According to scalar-relativistic ωB97M-V, a single gas-phase pair of neutral Nb and Ta atoms (lowest electronic state found, relative to the separate atoms) (remark: not checked against measurements; lacks spin-orbit coupling, which matters here) has an energy relative to the separated atoms at R = 1.1 Å of 127.4 eV, an energy relative to the separated atoms at R = 1.2 Å of 76.30 eV, an energy relative to the separated atoms at R = 1.3 Å of 44.80 eV, an energy relative to the separated atoms at R = 1.4 Å of 25.23 eV, an energy relative to the separated atoms at R = 1.5 Å of 13.23 eV and an energy relative to the separated atoms at R = 1.6 Å of 6.156 eV.
At the scalar-relativistic Hartree-Fock level, a single gas-phase pair of neutral O and P atoms (lowest electronic state found, relative to the separate atoms) (remark: not checked against measurements) shows an energy relative to the separated atoms at R = 0.1 Å of 9051.9 eV, an energy relative to the separated atoms at R = 0.125 Å of 6361.9 eV, an energy relative to the separated atoms at R = 0.15 Å of 4710.9 eV, an energy relative to the separated atoms at R = 0.2 Å of 2842.1 eV, an energy relative to the separated atoms at R = 0.25 Å of 1823.7 eV and an energy relative to the separated atoms at R = 0.3 Å of 1211.5 eV.
According to scalar-relativistic r2SCAN, a single gas-phase pair of neutral H and Zn atoms (lowest electronic state found, relative to the separate atoms) (remark: not checked against measurements) has an energy relative to the separated atoms at R = 0.6 Å of 36.12 eV, an energy relative to the separated atoms at R = 0.7 Å of 21.28 eV, an energy relative to the separated atoms at R = 0.8 Å of 12.48 eV, an energy relative to the separated atoms at R = 0.9 Å of 7.032 eV, an energy relative to the separated atoms at R = 1 Å of 3.617 eV and an energy relative to the separated atoms at R = 1.1 Å of 1.490 eV.
At the scalar-relativistic MP2 level, a single gas-phase pair of neutral Se and Zr atoms (lowest electronic state found, relative to the separate atoms) (remark: not checked against measurements) shows an energy relative to the separated atoms at R = 0.4 Å of 4022.7 eV, an energy relative to the separated atoms at R = 0.45 Å of 2900.3 eV, an energy relative to the separated atoms at R = 0.5 Å of 2150.4 eV, an energy relative to the separated atoms at R = 0.6 Å of 1140.2 eV, an energy relative to the separated atoms at R = 0.7 Å of 650.7 eV and an energy relative to the separated atoms at R = 0.8 Å of 399.3 eV.
According to scalar-relativistic r2SCAN, a single gas-phase pair of neutral He and Sc atoms (lowest electronic state found, relative to the separate atoms) (remark: not checked against measurements) has an energy relative to the separated atoms at R = 0.25 Å of 699.7 eV, an energy relative to the separated atoms at R = 0.3 Å of 479.2 eV, an energy relative to the separated atoms at R = 0.35 Å of 335.7 eV, an energy relative to the separated atoms at R = 0.4 Å of 240.2 eV, an energy relative to the separated atoms at R = 0.45 Å of 175.7 eV and an energy relative to the separated atoms at R = 0.5 Å of 131.5 eV.
According to scalar-relativistic MP2, a single gas-phase pair of neutral Zr and Tc atoms (lowest electronic state found, relative to the separate atoms) (remark: not checked against measurements; less sure, as one determinant describes the pair poorly; far from CCSD(T), as second order isn't enough) has an energy relative to the separated atoms at R = 1.5 Å of 4.713 eV, an energy relative to the separated atoms at R = 1.6 Å of -1.596 eV, an energy relative to the separated atoms at R = 1.8 Å of -7.001 eV and an energy relative to the separated atoms at R = 2 Å of -5.962 eV.
According to scalar-relativistic MP2, a single gas-phase pair of neutral Ca and Ti atoms (lowest electronic state found, relative to the separate atoms) (remark: not checked against measurements) has an energy relative to the separated atoms at R = 0.6 Å of 536.1 eV, an energy relative to the separated atoms at R = 0.7 Å of 318.6 eV, an energy relative to the separated atoms at R = 0.8 Å of 188.3 eV, an energy relative to the separated atoms at R = 0.9 Å of 119.2 eV, an energy relative to the separated atoms at R = 1 Å of 79.89 eV and an energy relative to the separated atoms at R = 1.1 Å of 52.75 eV.
At the scalar-relativistic r2SCAN level, a single gas-phase pair of neutral Ca and Mo atoms (lowest electronic state found, relative to the separate atoms) (remark: not checked against measurements) shows an energy relative to the separated atoms at R = 1.2 Å of 50.26 eV, an energy relative to the separated atoms at R = 1.3 Å of 32.62 eV, an energy relative to the separated atoms at R = 1.4 Å of 20.75 eV, an energy relative to the separated atoms at R = 1.5 Å of 13.00 eV, an energy relative to the separated atoms at R = 1.6 Å of 8.059 eV and an energy relative to the separated atoms at R = 1.8 Å of 3.286 eV.